Computed values

* hydroxylated α-cristobalite SiO2(101) with 4.9 single silanols per nm², etch step (*O)3Si(OH) + H2O(g) + H2O(g) → (*O)2Si(OH)2 + *OH + H2O(g) (H2O breaking the Si-O back bond, with a second H2O as the proton's relay), A = 1.63 nm² per surface cell: transition-state theory on RPBE//r2SCAN+rVV10 (remark: r2SCAN+rVV10 missed its lab check on barriers; a higher saddle may lie on the way; the products lie above the transition state) log10 of the rate constant of crossing the barrier in s⁻¹ (from the adsorbed state, 25 °C) -17.9, log10 of the rate constant of crossing the barrier in s⁻¹ (from the adsorbed state, 250 °C) -5.0, log10 of the rate constant of crossing the barrier in s⁻¹ (from the adsorbed state, 600 °C) 1.9
* H-covered Si(001)-2×1, reaction H* + H* → H2(g) (recombinative desorption) at the two atoms of one dimer (Ge-H and Ge-H), lateral cell area of 2.36 nm²: transition-state theory on RPBE//r2SCAN+rVV10 (remark: r2SCAN+rVV10 missed its lab check on barriers) log10 of the rate constant of crossing the barrier in s⁻¹ (400 °C) -1.3, log10 of the rate constant of crossing the barrier in s⁻¹ (600 °C) 2.1, log10 of the rate constant of crossing the barrier in s⁻¹ (800 °C) 4.3, log10 of the rate constant of crossing the barrier in s⁻¹ (1000 °C) 5.8